We ran DFT (LDA) on Te (C2/m) (remark: doubtful) and found that its density of states within about 0.2 eV of the Fermi energy is 0.357 states/eV per atom.
When PtNiTe2 (P-3m1) (+1.5% uniaxial strain along [1-100], other dimensions held) is calculated with DFT (LDA), the density of states within about 0.2 eV of the Fermi energy is 0.657 states/eV per atom.
We ran optB88-vdW on tetragonal PbGe4 (I-4m2) (+1.2% biaxial strain in the (001) plane) (remark: doubtful) and found that its density of states within about 0.2 eV of the Fermi energy is 0.158 states/eV per atom.
We ran AM05 on cubic ZrSe2 (Fm-3m) (remark: doubtful) and found that its density of states within about 0.2 eV of the Fermi energy is 0.511 states/eV per atom.